First-principles data

We ran transition-state theory on r2SCAN-D4//PBE0-D3(BJ) with Lindemann falloff on the gas-phase reaction Sc(Me-amd)3 → Sc(CH3NC(CH2)NCH3)(Me-amd) + HMe-amd (HMe-amd: N,N'-dimethylacetamidine, Me-amd: N,N'-dimethylacetamidinate) (remark: the same calculation in ωB97M-V missed its lab check on main-group rates; the saddle lies below the separated products) and found that its log10 of the upper limit to the rate constant in s⁻¹ at 300 °C in 100 Pa of N2 is -5.7.